{"compound": "4H-silicon carbide", "system": "Na on the C site (Na_{C}), polytype 4H, h site, charge q = +3, relaxed off-site into a configuration resembling Na_i–V_C, free-carrier scattering omitted, defect density 1e20/cm³, directional average", "method": "r²SCAN + T-matrix and Boltzmann transport", "remark": "this method missed its lab check on dopants that give free carriers; the defect's scattering is probably a little low", "lattice thermal conductivity κL at 300 K including only the force-constant perturbation of the defect [W/m·K]": 140}